We ran LAK on r2SCAN geometries on an O atom (bonded to 1 Ga and 3 Zn at 1.89 to 2.31 Å) in reduced-density amorphous InGaZnO4 (ρ = 5.53 g cm⁻³) (defect-free, melt-quenched sample 2) (remark: such values missed their lab check; a learned potential made the glass) and found that its quadrupole coupling C_Q of ¹⁷O is 3.80 MHz.